DFT results

r²SCAN predicts that Ca2NiPdNH (space group Pmmm) has an E_hull (compound itself excluded from the hull) of 39 meV atom⁻¹.